1. tetragonal Te8 Ti1 W1 [P422]: MACE-MPA-0 (machine-learned potential) shear modulus (Hill average) 21.38 GPa, Young's modulus (Hill average) 53.74 GPa, elastic constant C11 77.48 GPa, elastic constant C12 29.31 GPa, elastic constant C13 15.61 GPa, elastic constant C33 61.24 GPa